Computed values

compound & space group & system & method & result \\
\hline
Ag₂HgGeS₃Te & Cm, #8 & (010)-oriented surface, 8.0 Å thick film & r2SCAN+D3(BJ) & electron affinity 4.2 eV \\
LaIr₃Ni₂ & P6/mmm, #191 & iron substituting for nickel, 1 out of 12 & PET-OMat-S (machine-learned potential) & substitution energy 0.4 eV \\
Co₃Cu₂Al₈ & Cmmm, #65 & (110)-oriented surface, 13.1 Å thick film & v2-sregTM & work function 4.3 eV \\
TaNb7 & I4/mmm & - & HISS & density of states within about 0.4 eV of the Fermi level 1.161 states/eV per atom \\
Ni₃Fe & P4/nmm, #129 & (100)-oriented surface, 7.3 Å thick film & r2SCAN & work function 4.2 eV \\
Cu₂Ni₃Ge₂ & R3̄m, #166 & neutral copper monovacancy, 28-atom supercell & PBEsol & density of states within about 0.4 eV of the Fermi level 0.523 states/eV per atom \\
Sr₂Zn₄AlSn₃ & C222, #21 & - & r2SCAN & density of states within about 0.4 eV of the Fermi level 0.223 states/eV per atom \\
NbW₃S₃Se₅ & Pm, #6 & neutral sulfur monovacancy (site 3 of 3), 24-atom supercell & r2SCAN+SOC & density of states within about 0.4 eV of the Fermi level 0.291 states/eV per atom \\